{"formula": "B in place of one Si atom in the top plane of the Si-terminated hexagonal MoSi2(10-11) surface", "case": "B relaxes off the site", "xc": "rev-vdW-DF2", "remark": "metastable, as a structure with a displaced host atom lies lower", "vertical position of B above the clean surface's outermost atoms [Å]": -0.23, "B off-centering distance [Å]": 1.21, "B–Si nearest-neighbour distance [Å]": 1.99, "B–Mo nearest-neighbour distance [Å]": 2.10, "q_Bader(B) [e]": -0.99, "maximum host-atom displacement [Å]": 0.25}